Calculated properties

Crystal  Symmetry  System  Method  Remark  Mean work function φ (upper and lower surfaces) [eV]
cubic Ir  Fm3̄m, cubic  freestanding 0.67 nm (111) film, 3 atomic layers, with 7.8 F atoms/nm² adsorbed in an ordered layer on the top face  RPBE on rescaled r²SCAN geometries  this method missed its lab check on elements' work functions  6.17